| crystal | symmetry | system | method | result |
|---|---|---|---|---|
| PtPdLa3Ge2 | C2/c | - | PBEsol | DOS within ~0.4 eV of E_F 0.869 states/eV per atom; mixing energy relative to La3Pd2Ge2 and La3Pt2Ge2 in the Immm structure 0.453 meV/atom |
| ordered LaRh2Ge1.5Si0.5 | P-4m2 | Ag on the Rh site (Ag_Rh) (site 1 of 3), 1 of 16 replaced | HSE12s | DOS within ~0.4 eV of E_F 0.496 states/eV per atom |
| rutile VO2 | P42/mnm | P on the vanadium site (P_V), 1 of 8 replaced | PBEsol+U | DOS within ~0.4 eV of E_F 0.274 states/eV per atom; spin polarization around the Fermi energy 100 %; total spin magnetic moment of the cell 8 Bohr magnetons; largest local magnetic moment (spin contribution) 1.345 Bohr magnetons |
| TiRh4Al5 | P4/mmm | neutral Ti vacancy, 40-atom cell | OFR2 | DOS within ~0.4 eV of E_F 0.395 states/eV per atom |